Compound, Space group, Functional, Result
PbGd4Se3, I4/mmm, r²SCAN+rVV10, weighted surface energy of the Wulff shape 0.73 J m⁻²; flatness of the crystal's equilibrium form 1; elongation of the equilibrium crystal habit 1.07; E_f of a 5 nm nanoparticle -1.548 eV/atom
MgCuP, Pnma, r²SCAN+rVV10, weighted surface energy of the Wulff shape 1.07 J m⁻²; fraction of the Wulff shape covered by the predominant {hkl} family 30 %; flatness of the crystal's equilibrium form 1.01; elongation of the equilibrium crystal habit 1.19; Wadell sphericity of the Wulff polyhedron 0.94; E_f of a 5 nm nanoparticle -0.392 eV/atom